According to r2SCAN+rVV10, a free-standing (111) film of 5 cation layers cut from cubic (fluorite, Fm-3m) CeO2 (with 1 H2O taken up on each face per 51 Å² cell) (remark: not checked against measurements) has a surface stress σs parallel to the 7.67 Å side of the cell (+ tensile, − compressive) of 3.32 N/m, a τ⊥ (surface stress normal to the 7.67 Å cell edge, tension positive) of 3.24 N/m and an absolute off-diagonal component of the surface stress tensor, with one axis along the 7.67 Å cell edge of 0.03 N/m.